| crystal | space group | method | magnetic moment [μ_B/atom] |
|---|---|---|---|
| FeNbO₄ (iron niobium oxide) | F222, No. 22 | r2SCAN+rVV10 | 0.00 |